Simulation summary

[GGA-PBEsol] LuLa [#187]: lowest q = 0 optical phonon frequency ν_opt (minus sign if imaginary) = 50.44 cm^-1
[PET-OMAD-S (machine-learned potential)] Mg2SnSiN4 [I-4]: lowest q = 0 optical phonon frequency ν_opt (minus sign if imaginary) = 217.9 cm^-1
[GGA-PBEsol] TiCuAl2 [#123]: lowest q = 0 optical phonon frequency ν_opt (minus sign if imaginary) = 156.3 cm^-1
[GGA-PBE] Cr2CO [#187] (remark: doubtful): lowest q = 0 optical phonon frequency ν_opt (minus sign if imaginary) = 209.0 cm^-1
[optB88-vdW] BiSbSe2Te [R3m]: lowest q = 0 optical phonon frequency ν_opt (minus sign if imaginary) = 46.67 cm^-1
[GGA-PBEsol] OsRuAl4 [#12]: lowest q = 0 optical phonon frequency ν_opt (minus sign if imaginary) = 131.8 cm^-1
[AM05] Ru2Ni [P-3m1]: lowest q = 0 optical phonon frequency ν_opt (minus sign if imaginary) = 105.8 cm^-1
[GGA-PBEsol] HfTiC2 [P4/mmm]: lowest q = 0 optical phonon frequency ν_opt (minus sign if imaginary) = 226.7 cm^-1
[PET-OMAD-S (machine-learned potential)] Ta5NbC6 [C2/m]: lowest q = 0 optical phonon frequency ν_opt (minus sign if imaginary) = 85.93 cm^-1
[PET-OMAD-S (machine-learned potential)] Hf3CN2 [C2/m]: lowest q = 0 optical phonon frequency ν_opt (minus sign if imaginary) = 106.5 cm^-1
[MACE-MPA-0 (machine-learned potential)] KAgO2 [#14]: lowest q = 0 optical phonon frequency ν_opt (minus sign if imaginary) = -34.32 cm^-1
[GGA-PBE] Ti2N2O [Cc]: lowest q = 0 optical phonon frequency ν_opt (minus sign if imaginary) = 171.6 cm^-1